| formula | system | theory | remark | reaction energy at infinite separation of the adsorbed species [eV] |
|---|---|---|---|---|
| reaction RhO(EtCp)* → RhO* + (EtCp)* on Rh(100) | - | r²SCAN+rVV10//rev-vdW-DF2 | this method puts whole depositions too far uphill; a bond is so stretched that an adsorbate may be little more than its pieces | -0.31 |
| AlClF* dissociation to AlF* + Cl* on the RuAl(110) surface exposing both Al and Ru | - | optB88-vdW//rev-vdW-DF2 | this method puts whole depositions too far uphill | -0.10 |
| elementary step C2* → 2C* on the (100) facet of Ir | - | rev-vdW-DF2 | not checked against measurements | -1.23 |
| reaction CH3OH* → CH3* + OH* on Ru(0001) precovered with 1.3 cod per nm² | 1.59 nm² cell, cod: 1,5-cyclooctadiene | r²SCAN+rVV10//rev-vdW-DF2 | not checked against measurements | -0.83 |